First-principles data

Within a mean-field microkinetic model on rev-vdW-DF2 (worse than guessing on published processes), AB-type thermal ALD of NiSi on the Ni/Si-terminated (111) face of NiSi (A = CpNi(allyl), B = Si2H6) (doses: 10 Pa for 2 s then 100 Pa for 10 s, with 5 s purges) (remark: this model missed its lab check; the model has no sink for the precursor's carbon, so any that stays limits growth; no growth of NiSi, with solid C favoured; that may be false, as this functional puts deposition too far uphill) is found to have a net Ni growth per cycle at 200 °C of 0.011 atoms/nm², a net Si growth per cycle at 200 °C of 0.022 atoms/nm², a net Ni growth per cycle at 400 °C of 0.00 atoms/nm² and a net Si growth per cycle at 400 °C of 0.00 atoms/nm². Within a mean-field microkinetic model on RPBE//rev-vdW-DF2 (worse than guessing on published processes), thermal ALD of Ni2Si on Ni-terminated δ-Ni2Si(100) (b < a < c setting) using Ni(PF3)4 followed by SiH2I2 (doses: 10 Pa for 2 s then 100 Pa for 10 s, with 5 s purges) (remark: this model missed its lab check; growth from the precursor alone may be false; some by-products' volatility is assumed; saturation is unsure, as dense layers rebuild the surface; no growth of Ni2Si; that may be false, as this functional puts deposition too far uphill) is found to have a net Ni growth per cycle at 400 °C of 0.00 atoms/nm² and a net Si growth per cycle at 400 °C of 0.00 atoms/nm².